First-principles data

Compound; System; Method; Remark; Result
Si–N bond-breaking reaction between HF2⁻ and SiF2-NH in the Si3N4 model ring SiF2NH(SiH2NH) under aqueous conditions; 3 further explicit waters, etchant at 1 mol/L, associative path; r²SCAN-D4/SMD//B3LYP-D4; "this method missed its lab check; rough, as its top isn't a saddle; ωB97M-V's Si-N barriers are far below those from measured etch rates"; "Gibbs energy barrier at 25 °C (largest rise from the reactants or any minimum reached first) 22.9 kJ/mol; log10 of the Eyring rate per bond in s⁻¹ (25 °C, 1 mol/L of etchant) 8.8"
Si(CH3)(OH)2–OSiH3 + HF2⁻(aq) (Si–O cleavage, low-k SiCOH cluster model); 4 further explicit waters, etchant at 1 mol/L, associative path; ωB97M-V/SMD//B3LYP-D4; this method missed its lab check; "Gibbs energy barrier at 25 °C (largest rise from the reactants or any minimum reached first) 57.3 kJ/mol; log10 of the Eyring rate per bond in s⁻¹ (25 °C, 1 mol/L of etchant) 2.7; log10 of the second-order Eyring rate constant per bond in L mol⁻¹ s⁻¹ (25 °C, dilute limit) 2.7"
aqueous cleavage of the Si-O bond of Si(CH=CH2)(CH3)2-OSiH3 (a cluster model of a silylated oxide or low-k film) by water (helped by H3PO4); 3 further explicit waters, etchant at 1 mol/L, an alternative to the lowest path found, direct path with no adduct; LC-ωPBE-D3(BJ)/SMD//B3LYP-D4; this method missed its lab check; Gibbs energy barrier at 25 °C (largest rise from the reactants or any minimum reached first) 102.5 kJ/mol
hydrolysis of the Si–H bond of SiH(OH)2-H in water; 3 further explicit waters, in pure water, associative path; DLPNO-CCSD(T)/CBS//B3LYP-D4 plus ωB97M-V/SMD solvation; this method missed its lab check; "Gibbs energy barrier at 25 °C (largest rise from the reactants or any minimum reached first) 111.7 kJ/mol; log10 of the Eyring rate per bond in s⁻¹ (25 °C, in pure water) -6.8"